Calculated properties

the pre-reactive complex of the abstraction ScCl₃ + CH₃ → ScCl₂ + CH₃Cl in the gas phase (spin-1/2 state) was studied in PBE0-D3(BJ)//ωB97X-D3(BJ) (remark: not checked against measurements), where its relative enthalpy ΔH at 298 K (isolated reactants taken as zero) equals -53.9 kJ/mol.